Simulation summary

cubic intermetallic MnRh₂Bi in Fm3̄m, #225 was studied in r²SCAN, where its net spin moment equals 1.45 Bohr magnetons per atom.
Within r2SCAN+rVV10, trigonal TlAlAs₂O₆ in P312, #149 is found to have a net spin moment of 0.00 Bohr magnetons per atom.
triclinic LuCrF₅ (lutetium chromium fluoride) in P1̄, #2 was studied in r2SCAN+U+rVV10, where its net spin moment equals 0.00 Bohr magnetons per atom.
cubic intermetallic TaVMn₂ in Fm3̄m, #225 was studied in r²SCAN, where its net spin moment equals 0.00 Bohr magnetons per atom.
Within PBE, orthorhombic manganese chromate in Cmcm, #63 is found to have a net spin moment of 0.00 Bohr magnetons per atom. When Mn0.5Cr0.5O2 (alloy, orthorhombically distorted rutile, CaCl2 type, Pnnm) is measured, the saturation moment per atom is 0.107 μB.
Within PBE, tetragonal NpNi₂Si₂ (neptunium nickel silicide) in I4/mmm, #139 is found to have a net spin moment of 0.00 Bohr magnetons per atom.
Na2UF6 in C2/m was studied in r2SCAN+U (remark: the magnetic order is undecided), where its net spin moment equals 0.22 Bohr magnetons per atom.
Within r2SCAN+rVV10, monoclinic Cs₂TiS₄ (cesium titanium sulfide) in C2/c, #15 is found to have a net spin moment of 0.00 Bohr magnetons per atom.
Within r2SCAN+U, rhombohedral Mg₂FeWO₆ (magnesium iron tungsten oxide) in R32, #155 (remark: the magnetic order is undecided) is found to have a net spin moment of 0.40 Bohr magnetons per atom.
AcSnN in C2/m was studied in PBEsol, where its net spin moment equals 0.00 Bohr magnetons per atom.
Within r2SCAN+rVV10, hexagonal Rb₂ThF₆ (rubidium thorium fluoride) in P6̄2m, #189 is found to have a net spin moment of 0.00 Bohr magnetons per atom.
cubic iron germanide was studied in PBE, where its net spin moment equals 0.53 Bohr magnetons per atom. Measurements on it find a saturation moment per atom of 0.5 μB (B20, bulk, field-saturated helimagnet).
cubic Co₅O₈ (cobalt oxide) in F4̄3m, #216 was studied in r2SCAN+rVV10, where its net spin moment equals 0.38 Bohr magnetons per atom.
hexagonal K₄Zn₃Ga₂Sb₃ (potassium zinc gallium antimonide) in P6̄m2, #187 was studied in r2SCAN+rVV10, where its net spin moment equals 0.00 Bohr magnetons per atom.
tetragonal Rb₂MgSiS₄ in I4̄2m, #121 was studied in r2SCAN+rVV10, where its net spin moment equals 0.00 Bohr magnetons per atom.
beta-rubidium oxalate was studied in r²SCAN, where its net spin moment equals 0.00 Bohr magnetons per atom.
Within r²SCAN, orthorhombic LuAcO₂Cl₂ in Pmc2₁, #26 is found to have a net spin moment of 0.00 Bohr magnetons per atom.
Within r²SCAN, tetragonal BaLaMnO₄ (barium lanthanum manganese oxide) in I4mm, #107 is found to have a net spin moment of 0.00 Bohr magnetons per atom.
rhombohedral NaVF₆ (sodium vanadium fluoride) in R3̄, #148 was studied in r2SCAN+U, where its net spin moment equals 0.00 Bohr magnetons per atom.
MnFeRhCl6 in Pnn2 was studied in r2SCAN+rVV10, where its net spin moment equals 0.89 Bohr magnetons per atom.
orthorhombic CsPd₂F₅ (cesium palladium fluoride) in Imma, #74 was studied in r2SCAN+rVV10, where its net spin moment equals 0.00 Bohr magnetons per atom.
monoclinic CoMnVO₅ (cobalt manganese vanadium oxide) in C2/c, #15 was studied in r2SCAN+U (remark: the magnetic order is undecided), where its net spin moment equals 0.88 Bohr magnetons per atom.
Within r²SCAN, SrIrGa in Imma is found to have a net spin moment of 0.00 Bohr magnetons per atom.
monoclinic LiB₂F₇ in P2₁, #4 was studied in PBE, where its net spin moment equals 0.00 Bohr magnetons per atom.
cubic Ba₂CrRuO₆ (barium chromium ruthenium oxide) in Fm3̄m, #225 was studied in r²SCAN, where its net spin moment equals 0.00 Bohr magnetons per atom.
Within r2SCAN+U, cubic vanadium(II) bromide in Fd3̄m, #227 is found to have a net spin moment of 0.00 Bohr magnetons per atom.
monoclinic Mg₂BN₂Br in C2/m, #12 was studied in r²SCAN, where its net spin moment equals 0.00 Bohr magnetons per atom.
orthorhombic Lu₃GeO₅N in Cmc2₁, #36 was studied in PBE, where its net spin moment equals 0.00 Bohr magnetons per atom.
orthorhombic gallium tantalate in Pnc2, #30 was studied in r²SCAN, where its net spin moment equals 0.00 Bohr magnetons per atom.
Within PBE, YNiSb in F-43m is found to have a net spin moment of 0.00 Bohr magnetons per atom.
BaSc2O4 in Cmcm was studied in r²SCAN, where its net spin moment equals 0.00 Bohr magnetons per atom.
orthorhombic intermetallic SrCaMg₂Al₂ in Imm2, #44 was studied in r²SCAN, where its net spin moment equals 0.00 Bohr magnetons per atom.